DFT results

Crystal, Space group, Functional, Polycrystalline shear wave velocity [km/s], Debye temperature derived from elastic moduli [K]
WMoCa2O8, No. 82, PET-OMAD-S (machine-learned potential), 2.510, 357.9